Simulation summary

Co(CH3C(O)CHC(CH2)O)(acac)2 adsorbed on Co/Si-terminated CoSi(100) (acac: acetylacetonate) was studied in r²SCAN+rVV10//rev-vdW-DF2 (remark: the same calculation in rev-vdW-DF2 missed its lab check; the slab's lower magnetic state isn't used), where its formation energy taking Co(s), CH4(g), H2O(g) and H2(g) as the reference states equals 14.40 eV.
Within optB88-vdW//rev-vdW-DF2, SiHN(C(CH3)(NCH(CH3)2))(CH(CH3)2) adsorbed on Ni/Si-terminated NiSi(010) (axes b < a < c) (remark: the same calculation in rev-vdW-DF2 missed its lab check) is found to have a formation energy with CH4(g), NH3(g), SiH4(g) and H2(g) as reference species of 4.19 eV.
Within rev-vdW-DF2, HCO on CH-precovered Ir(111) (5.8 CH/nm²) (simulation cell of 1.03 nm² in the surface plane) (remark: this method missed its lab check on clean surfaces) is found to have a formation energy relative to CH4(g), H2O(g) and H2(g) of 1.43 eV and a change in adsorbate binding energy from the clean surface (positive = weakened, negative = strengthened) of 0.29 eV.
Within r²SCAN+rVV10//rev-vdW-DF2, Al(CH2CHCH2)I adsorbed on Al/Ir-terminated IrAl(110) (remark: the same calculation in rev-vdW-DF2 missed its lab check) is found to have a formation energy taking Al(s), CH4(g), HI(g) and H2(g) as the reference states of -0.56 eV.